Simulation summary

Calculations on a 2D slab of BiSbSe$_3$ with PBE yield an ionization potential of 5.69 eV. With PBE, we obtain for a 2D slab of BiSbTe$_3$ (strained +1.5% along both in-plane axes) an ionization potential of 5.26 eV. With SCAN, we obtain for a 2D slab of hafnium ditelluride (strained +3% along both in-plane axes) an ionization potential of 5.02 eV. Calculations on a 2D slab of gallium(II) sulfide with HSE06 yield an ionization potential of 6.82 eV.